Computed values

According to optB88-vdW//r2SCAN+rVV10, the reaction O-[C3H9Si]* + Hf(NEtMe)4 → O-Hf(NEtMe)3* + [C3H9Si]NEtMe (Hf(NEtMe)4 = tetrakis(ethylmethylamido)hafnium) at a full inhibitor layer of (dimethylamino)trimethylsilane (bound by SiMe3(NMe2) + H* → SiC3H9* + C2H7N; 2.8 per nm²), less one molecule per cell, on amorphous SiO₂ surface with an OH density of 4.1 nm⁻² (surface cell area 1.45 nm²) (remark: not checked against measurements; one patch of a glass that a learned potential made; other bonds change too; the slab has a lower form) has an overall reaction energy, separated reactants to separated products of -2.09 eV.

According to CCSD(T)//ωB97X-D3(BJ), dissociative electron capture by gaseous GeOI₂ to give GeOI + I⁻ (remark: not checked against measurements) has a thermodynamic threshold energy at 0 K of -0.88 eV.